r2SCAN+U gives Ba2FeO6Pt (space group Fm-3m) a Ba 5d partial density of states at the Fermi level per eV per Ba atom of 0.059, a Fe 3d partial density of states at the Fermi level per eV per Fe atom of 0.053, a Pt 5d partial density of states at the Fermi level per eV per Pt atom of 1.03 and an O 2p partial density of states at the Fermi level per eV per O atom of 0.34. DFT (r2SCAN) gives HfRh2 (space group Cmmm) a mean Bader effective charge QB of Hf of 1.69 e and a mean Bader effective charge QB of Rh of -0.85 e. DFT (r2SCAN) gives Ba2TbReO6 (space group Fm-3m) a modulus of elasticity in shear of 68.4 GPa, a Young's modulus of 179 GPa, a Poisson ratio (ν) of 0.31, a ρ of 8.01 g/cm^3, a bulk modulus of 156 GPa and a universal anisotropic index of 0.14. DFT (r2SCAN) gives AsSc4Se4 (space group I4/m) a reflectance dip wavelength of 420 nm and a reflectance at the local minimum of the reflection spectrum of 27 %. r2SCAN+rVV10 gives CrPS3Se (space group C2/m) a formation energy from the elements of -0.57 eV atom⁻¹. DFT (r2SCAN) predicts that Au4Cu3Zn (space group I4/mmm) has an average volume per atom of 14.8 Å³ per atom. r2SCAN shifted to the HSE06 gap + SOC gives I6KRb3Tl2 (space group C2/m) a direct-transition absorption onset at α = 1 × 10⁴ cm⁻¹ of 3.83 eV, a computed E_onset − Eg of 0.02 eV, a direct-transition absorption onset at α = 10 × 10⁴ cm⁻¹ of 4.03 eV, a direct absorption coefficient at 589 nm of 0.00 per μm and a maximum theoretical PV efficiency for a 0.5-micrometer-thick absorber (direct absorption only) of 0.2 %. r2SCAN+rVV10 gives Cl8CsH2Ta (space group P-1) an electron band mass of 4.40 mₑ. r2SCAN+rVV10 gives HgK6Se4 (space group P6_3mc) a 3p-projected electron count per K site in the occupied bands of 6.0, an occupied K 3p band centre relative to the VBM of -13.50 eV, a 5d-projected electron count per Hg site in the occupied bands of 10, an occupied Hg 5d band centre relative to the VBM of -5.90 eV, a 4p-projected electron count per Se site in the occupied bands of 5.3 and an occupied Se 4p band centre relative to the VBM of -0.83 eV. r2SCAN+rVV10 gives CaIn2SnTe4 (space group P2/m) an In–Te nearest-neighbor distance of 3.12 Å, a Ca–Te nearest-neighbor distance of 3.15 Å and a Sn–Te nearest-neighbor distance of 3.16 Å. DFT (r2SCAN) gives Mo10Ta (space group C2/m) a (ρλ)_max (worst transport axis) of 9.15 ×10⁻¹⁶ Ω m². hybrid DFT (HSE06) predicts that CdPSSe2 (space group C2/m) has a computed direct gap Eg^dir of 2.79 eV and a computed fundamental gap including spin–orbit effects of 2.28 eV.